DFT results

## CoAgAl2 [P4/mmm, No. 123], Ge substituting for Al, under -2.4% of biaxial strain in the (001) plane (on the ordered crystal's own axes), 12.5% Ge
PBEsol results
a: 2.786 Å
length of lattice vector c: 7.035 Å
avg. dopant–NN distance (4 neighbors): 2.400 Å
ΔV_atom/V_atom: 1.172 %

## ordered Sn0.5Ge0.5S0.5Te0.5 [R3m, No. 160], P substituting for S, 14.3% P
r²SCAN results
a: 4.074 Å
length of lattice vector c: 22.35 Å
avg. dopant–NN distance (6 neighbors): 2.801 Å
ΔV_atom/V_atom: -0.556 %

## NiCoO2 [R-3m, No. 166], Cu substituting for Co, 1 in 7
PBEsol results
a: 2.800 Å
length of lattice vector c: 16.71 Å
avg. dopant–NN distance (6 neighbors): 1.973 Å
ΔV_atom/V_atom: 1.562 %

## AgHf2Sb3 [P-4m2, No. 115], Nb substituting for Hf, 1 in 8
PBEsol results
a: 3.935 Å
length of lattice vector c: 8.463 Å
avg. dopant–NN distance (9 neighbors): 2.922 Å
ΔV_atom/V_atom: -1.044 %

## Pt2Si [I4/mmm], Ga substituting for Si, 1 in 8
PBEsol results
remark: doubtful: the cells may differ in a second way, such as a distortion that only some of them made, so their differences needn't come from the stated change
a: 4.045 Å
length of lattice vector c: 5.631 Å
avg. dopant–NN distance (8 neighbors): 2.512 Å
ΔV_atom/V_atom: 0.336 %

## ordered Hf0.5Zr0.5GeO4 [I-4m2, No. 119], Al substituting for Ge (site 1 of 2), 1 in 6
PBEsol results
a: 6.697 Å
length of lattice vector c: 6.282 Å
avg. dopant–NN distance (4 neighbors): 1.757 Å
ΔV_atom/V_atom: -0.102 %

## VTaO4 [Cmmm]
PBE results
a: 6.617 Å
b-axis length: 6.742 Å
length of lattice vector c: 3.036 Å

## TiNb2TaC4 [P2/m, No. 10]
r²SCAN results
a: 5.438 Å
b-axis length: 3.141 Å
length of lattice vector c: 5.450 Å
β angle of the conventional unit cell: 109.5 °